barium strontium hafnium oxide BaSrHf2O6 (space group R3) by DFT-r2SCAN → cell volume per atom 15.4 A^3/atom
SSeTe2Zn4 (space group R3m) by DFT-PBEsol → cell volume per atom 24.3 A^3/atom
Cu2HgSnSe2Te2 (space group Fmm2), +1% uniaxial strain along [010] by optB88-vdW → cell volume per atom 29.2 A^3/atom
intermetallic BaPt4Cd (space group F-43m), +2% (001) biaxial strain by DFT (LDA) → cell volume per atom 18.9 A^3/atom